Simulation summary

* La3Bi6SbAs2 [C2/m], +0.5% biaxial strain in the (010) plane: PBEsol volume per atom 28.1 Å³ per atom
* FrKF2 [R-3m], -2.4% biaxial strain in the (0001) plane: PET-MAD-S 1.6 (machine-learned potential) volume per atom 24.0 Å³ per atom
* ordered AuTe0.5S0.5 [Cmc2_1]: PBEsol volume per atom 23.7 Å³ per atom
* ZrNbRu [I4mm]: PET-MAD-S 1.6 (machine-learned potential) volume per atom 17.9 Å³ per atom